* monoclinic HfO<sub>2</sub> (No. 14), Mo interstitial (Mo<sub>i</sub>), charge -3, spin 1/2, about C1 symmetry, nucleus: Hf with 7 O at 2.06 to 2.34 Å and 1 Mo at 2.73 Å, 2.73 Å from the atom with the most spin: r2SCAN on HSE06 geometries (remark: hardly checked against measurements for such a metal; this charge is never the stable one; the orbital term is left out, and may be large; the isotropic part lacks core polarization) ¹⁷⁷Hf Fermi contact hyperfine interaction 36.1 MHz, axial hyperfine constant b of hafnium-177 with A∥ = a + 2b 2.76 MHz